DFT results

dicalcium cuprate (Immm), biaxially strained by +2% in the (100) plane by CHGNet 0.3.0 (machine-learned potential) -> lowest Γ-point phonon frequency excluding acoustic modes (imaginary reported as negative) 120.8 cm^-1
NbNi2 (Cmcm), +1.6% biaxial strain in the (001) plane, other dimensions held by DFT-PBEsol -> lowest Γ-point phonon frequency excluding acoustic modes (imaginary reported as negative) 69.56 cm^-1
MgSn5 (P-62m), +2.25% uniaxial strain along [0001], other dimensions held by PET-MAD-S 1.6 (machine-learned potential) -> lowest Γ-point phonon frequency excluding acoustic modes (imaginary reported as negative) -34.86 cm^-1
Sr₂Bi₂O₇ (Imma) by r2SCAN+D4 -> lowest Γ-point phonon frequency excluding acoustic modes (imaginary reported as negative) 57.81 cm^-1
Co₂NiAl (P4/mmm), under uniaxial strain of -3% in the [110] direction by DFT (LDA) -> lowest Γ-point phonon frequency excluding acoustic modes (imaginary reported as negative) 195.6 cm^-1
KPt2Se3 (R-3m), on the lattice of RbPt2Se3 by DFT-r2SCAN -> lowest Γ-point phonon frequency excluding acoustic modes (imaginary reported as negative) 47.27 cm^-1
MoPd₃ (R-3m) by DFT-HSE06 -> lowest Γ-point phonon frequency excluding acoustic modes (imaginary reported as negative) 68.03 cm^-1
Hf₂SbS (R3m) by MACE-MPA-0 (machine-learned potential) -> lowest Γ-point phonon frequency excluding acoustic modes (imaginary reported as negative) 80.76 cm^-1
FeSi-type RuSi (P213), -3% biaxial strain in the (111) plane, other dimensions held by GAM -> lowest Γ-point phonon frequency excluding acoustic modes (imaginary reported as negative) 194.0 cm^-1
platinum digermanide (Fm-3m), with the lattice vectors of PtSn₂ by DFT-HSE06 -> lowest Γ-point phonon frequency excluding acoustic modes (imaginary reported as negative) 85.34 cm^-1
CrB-type VB (Cmcm), -2.4% uniaxial strain along [010] by HISS -> lowest Γ-point phonon frequency excluding acoustic modes (imaginary reported as negative) 238.8 cm^-1
AgZn₂InSe₄ (I-42m), biaxially strained by -3% in the (001) plane by DFT-r2SCAN -> lowest Γ-point phonon frequency excluding acoustic modes (imaginary reported as negative) 42.31 cm^-1
Li₂CdSiSe₂Te₂ (Fmm2) by PET-MAD-S 1.6+D3(BJ) (machine-learned potential) -> lowest Γ-point phonon frequency excluding acoustic modes (imaginary reported as negative) 44.98 cm^-1
Hf₃W₂ (R-3m) by PET-OMAD-S (machine-learned potential) -> lowest Γ-point phonon frequency excluding acoustic modes (imaginary reported as negative) 83.53 cm^-1
Cu3Ni3Sn2 (Fmmm), +3% biaxial strain in the (100) plane by DFT-r2SCAN -> lowest Γ-point phonon frequency excluding acoustic modes (imaginary reported as negative) 21.75 cm^-1
BaSrHf₃Se₈ (Cm) by DFT-HSE06 -> lowest Γ-point phonon frequency excluding acoustic modes (imaginary reported as negative) 50.32 cm^-1
SnSeS₄ (P2/m) by r2SCAN+rVV10 -> lowest Γ-point phonon frequency excluding acoustic modes (imaginary reported as negative) -87.50 cm^-1
IST (I4/mmm) by DFT-HSE06 -> lowest Γ-point phonon frequency excluding acoustic modes (imaginary reported as negative) 30.11 cm^-1
ordered In₀.₂Ga₀.₈P₀.₆Sb₀.₄ (R3m), biaxially strained by -1.5% in the (0001) plane by PET-OMAD-S+D3(BJ) (machine-learned potential) -> lowest Γ-point phonon frequency excluding acoustic modes (imaginary reported as negative) 30.96 cm^-1
Rh₂InSn₃ (Fmm2) by DFT-r2SCAN -> lowest Γ-point phonon frequency excluding acoustic modes (imaginary reported as negative) 83.53 cm^-1
BaCaBeSb₂ (Cmc2₁), pressure: 0.5 GPa by DFT-r2SCAN -> lowest Γ-point phonon frequency excluding acoustic modes (imaginary reported as negative) 54.65 cm^-1
ZnN6 (P21/c) by r2SCAN+D3(BJ) -> lowest Γ-point phonon frequency excluding acoustic modes (imaginary reported as negative) 33.02 cm^-1
LaInCN₂O₂ (P3m1) by SevenNet-l3i5 (machine-learned potential) -> lowest Γ-point phonon frequency excluding acoustic modes (imaginary reported as negative) 80.45 cm^-1
NaO₂F₂ (C2/m) by DFT-r2SCAN -> lowest Γ-point phonon frequency excluding acoustic modes (imaginary reported as negative) 54.66 cm^-1
NaSrAlH₆ (F-43m), shear strain of +4.5% between the [001] and [110] directions by r2SCAN+D4 -> lowest Γ-point phonon frequency excluding acoustic modes (imaginary reported as negative) -113.6 cm^-1, ⟨ε∞⟩ 3.592, static refractive index n(0) averaged over directions 1.895
InAlP2 (I-42d) by DFT-PBEsol -> lowest Γ-point phonon frequency excluding acoustic modes (imaginary reported as negative) 79.07 cm^-1
ordered Sn₀.₂Ge₀.₄Si₀.₄ (Cm) by PET-MAD-S 1.6 (machine-learned potential) -> lowest Γ-point phonon frequency excluding acoustic modes (imaginary reported as negative) 56.57 cm^-1
YRhIn2 (Cmcm) by DFT-HSE06 -> lowest Γ-point phonon frequency excluding acoustic modes (imaginary reported as negative) 82.56 cm^-1
ordered CaAs₀.₂₅P₂.₇₅ (P1), biaxially strained by -2% in the (100) plane by DFT-PBEsol -> lowest Γ-point phonon frequency excluding acoustic modes (imaginary reported as negative) 61.65 cm^-1
Hf₃Ru₂Ni (P4/mmm) by SevenNet-l3i5 (machine-learned potential) -> lowest Γ-point phonon frequency excluding acoustic modes (imaginary reported as negative) 40.75 cm^-1
LiTaN₂ (I-42d) by DFT-PBEsol -> lowest Γ-point phonon frequency excluding acoustic modes (imaginary reported as negative) 175.0 cm^-1, ⟨ε∞⟩ 6.250, static refractive index n(0) averaged over directions 2.500, optical anisotropy Δn (ne − no) 0.278
AlPd2 (I4/mmm), on the lattice of AlAu2 by EAM (force field) -> lowest Γ-point phonon frequency excluding acoustic modes (imaginary reported as negative) 129.3 cm^-1